At the HSE06 level, the (Hᵢ–Hᵢ) defect complex in polar orthorhombic hafnia (#29) (lowest-energy structure taken separately for each charge) (remark: the pair may not be bound; not checked against measurements) shows an Ω_rel for q = +2 with EF at the valence-band maximum of 4.0 Å³, a relaxation volume at charge +2, Fermi level at the bottom of the conduction band of 6.8 Å³, a sensitivity of the defect formation energy to biaxial tensile strain in the (001) plane, charge state +2, electron chemical potential at the VBM of -68 meV/% and a strain derivative of the defect formation energy under uniaxial tension along [100], charge state +2, Fermi level at the VBM of -70 meV/%.
At the r²SCAN level, W on C's site in C (Fd-3m) (in its lowest form at each charge) shows a defect relaxation volume for q = 0 of 15.5 Å³, a formation energy sensitivity to equibiaxial tensile strain in the (001) plane for the defect with charge 0, ∂E_form/∂ε of -776 meV/% and a slope of defect formation energy vs. axial tensile strain, uniaxial stress in the [110] direction, q = 0 of -383 meV/%.